Computed values

## low quartz (O2Si), Si-site Nb (Nb(Si)), charge 0, spin 1/2, about C2 symmetry, nucleus: O with 2 Si at 1.61 to 1.62 Å, 3.55 Å from the atom with the most spin, mean of 2 alike
PBEsol on HSE06 geometries results
isotropic ¹⁷O hyperfine constant A_iso: -2.06 MHz
anisotropic part b of the ¹⁷O hyperfine interaction (A∥ = a_iso + 2b): -0.33 MHz
eQV_zz/h at the ¹⁷O nucleus: -5.11 MHz
site spin magnetisation (Voronoi-cell integration): 0.008 electrons